formula & case & theory & remark & result \\
\hline
(101) surface of α-cristobalite SiO₂ with 4.9 Q³ silanols per nm² & reaction O-InMe(dmp)* + H2O → O-In(OH)(dmp)* + CH4 (co-reactant's ligand exchange; following O-H* + InMe2(dmp) → O-InMe(dmp)* + CH4; the grafted In is bonded to one O of the surface; dmp = 3-dimethylaminopropyl), 1.63 nm² cell & r²SCAN+rVV10 & charges from the smooth valence density & effective Bader charge at the TS geometry of the In atom taking part in the reaction 1.60 e; effective Bader charge at the TS geometry of the C atom taking part in the reaction -0.35 e \\
clean InN(10-10) surface & reaction N2H4(g) → NH2* + NH2* (dissociative adsorption; NH2 goes to the N atom and NH2 to the In atom) at two top atoms that face each other across a trough (bare In and bare N), 1.61 nm² cell & r²SCAN+rVV10 & - & Bader atomic charge Q(In) of the reacting atom in the transition-state structure 1.64 e \\